DFT results

CrO4Ta [I4_1md, #109] was studied in r2SCAN+rVV10, where its lowest optical vibration at Γ equals 111 cm⁻¹. Within r2SCAN+U, Al5Ca4FeH2O26Si6 [Pm, #6] is found to have a lowest optical vibration at Γ of 66 cm⁻¹. Within r2SCAN+rVV10, Ag2BeS4Si [I-4, #82] is found to have a lowest optical vibration at Γ of 36 cm⁻¹, a highest vibration at Γ, with the longitudinal shift of 577 cm⁻¹ and a largest principal static permittivity of 8.46. wurtzite GaN was studied in r2SCAN+rVV10, where its lowest optical vibration at Γ equals 141 cm⁻¹, its highest vibration at Γ, with the longitudinal shift equals 744 cm⁻¹ and its mean frequency of the polar vibrations equals 550 cm⁻¹. Cr4MgMnO8 [F-43m, #216] was studied in r2SCAN+U, where its lowest optical vibration at Γ equals 194 cm⁻¹. Pb3Sb8 [R-3m, #166] was studied in r2SCAN+rVV10, where its lowest optical vibration at Γ equals 25 cm⁻¹ and its highest vibration at Γ, without the longitudinal shift equals 160 cm⁻¹. Within r2SCAN+U, MgMnO6Ti2 [R3, #146] is found to have a lowest optical vibration at Γ of 183 cm⁻¹. Cd2Ho [P6/mmm, #191] was studied in r2SCAN meta-GGA, where its lowest optical vibration at Γ equals 70 cm⁻¹ and its highest vibration at Γ, without the longitudinal shift equals 157 cm⁻¹. FeO6V2 [C2/c, #15] was studied in r2SCAN+U, where its lowest optical vibration at Γ equals 66 cm⁻¹. CsSb2S4 [P-1] was studied in r2SCAN+rVV10, where its lowest optical vibration at Γ equals 44 cm⁻¹, its highest vibration at Γ, with the longitudinal shift equals 477 cm⁻¹ and its mean frequency of the polar vibrations equals 77 cm⁻¹. Within r2SCAN+U, Fe2GeO5 [P-1, #2] is found to have a lowest optical vibration at Γ of 102 cm⁻¹. MnSnTe4Tl2 [I-42m, #121] was studied in r2SCAN meta-GGA, where its lowest optical vibration at Γ equals 18 cm⁻¹. Within r2SCAN+U, Lu2NiMnO6 [P21/c] is found to have a lowest optical vibration at Γ of 77 cm⁻¹. PbNi(BO3)2 [R-3] was studied in r2SCAN+U, where its lowest optical vibration at Γ equals 160 cm⁻¹. Within r2SCAN+rVV10, Br6GdKNa2 [R3, #146] is found to have a lowest optical vibration at Γ of 44 cm⁻¹. SiTi8 [I4/mmm, #139] was studied in r2SCAN meta-GGA, where its lowest optical vibration at Γ equals 138 cm⁻¹ and its highest vibration at Γ, without the longitudinal shift equals 305 cm⁻¹. double perovskite Ba2MnO6W was studied in r2SCAN+U, where its lowest optical vibration at Γ equals 88 cm⁻¹. Within DFT (PBEsol), Sc2Ti2O7 [C2/m] is found to have a lowest optical vibration at Γ of 96 cm⁻¹ and a highest vibration at Γ, without the longitudinal shift of 870 cm⁻¹. Within r2SCAN+U, pyrochlore Lu2O7V2 is found to have a lowest optical vibration at Γ of 35 cm⁻¹. Within r2SCAN+U, NaO3 [Imm2, #44] is found to have a lowest optical vibration at Γ of 145 cm⁻¹. wurtzite TeZn was studied in r2SCAN+rVV10, where its lowest optical vibration at Γ equals 41 cm⁻¹ and its highest vibration at Γ, with the longitudinal shift equals 209 cm⁻¹. Ca2VO3 [P-3m1] was studied in r2SCAN meta-GGA, where its lowest optical vibration at Γ equals 178 cm⁻¹. Within r2SCAN+rVV10, CsCd2I5 [P21/m] is found to have a lowest optical vibration at Γ of -35 cm⁻¹ and a highest vibration at Γ, with the longitudinal shift of 207 cm⁻¹. Fe2Li4O10Si3 [C2/c, #15] was studied in r2SCAN+U, where its lowest optical vibration at Γ equals 57 cm⁻¹. CuO8W2Zn [P1, #1] was studied in r2SCAN meta-GGA, where its lowest optical vibration at Γ equals 81 cm⁻¹. Within r2SCAN+rVV10, AgGaTe2 [I-42d] is found to have a lowest optical vibration at Γ of 28 cm⁻¹, a highest vibration at Γ, with the longitudinal shift of 217 cm⁻¹ and a mean frequency of the polar vibrations of 168 cm⁻¹. Gd2O6TiZn [P2_1/c, #14] was studied in r2SCAN meta-GGA, where its lowest optical vibration at Γ equals 79 cm⁻¹. Ca4Nb25O40 [P2/m, #10] was studied in r2SCAN meta-GGA, where its lowest optical vibration at Γ equals 13 cm⁻¹ and its highest vibration at Γ, without the longitudinal shift equals 635 cm⁻¹. BaMg2Se3 [Cmcm, #63] was studied in r2SCAN+rVV10, where its lowest optical vibration at Γ equals 49 cm⁻¹ and its highest vibration at Γ, with the longitudinal shift equals 364 cm⁻¹. ordered In0.875Al0.125As [F-43m, #216] was studied in r2SCAN+rVV10, where its lowest optical vibration at Γ equals 42 cm⁻¹, its highest vibration at Γ, with the longitudinal shift equals 327 cm⁻¹ and its largest principal static permittivity equals 14.7. Within r2SCAN meta-GGA, La3CS2 [C2/m] is found to have a lowest optical vibration at Γ of 86 cm⁻¹ and a highest vibration at Γ, without the longitudinal shift of 354 cm⁻¹. Within r2SCAN+U, GdO6TaTi [P312, #149] is found to have a lowest optical vibration at Γ of 24 cm⁻¹.